DFT results

amorphous phase of In-Ga-Zn-O with 1:2:1 cation stoichiometry, Zn atom (bonded to 4 O; 3.81 Å from the defect) at an O vacancy (charge 0; the missing O was bonded to 1 In and 2 Ga; nearest metals Ga at 1.5 Å, Ga at 1.8 Å, In at 2.9 Å, In at 2.9 Å and Zn at 3.2 Å) by HSE06 on r2SCAN geometries (remark: such values missed their lab check; a learned potential made the glass) → C_Q(⁶⁷Zn) -16.2 MHz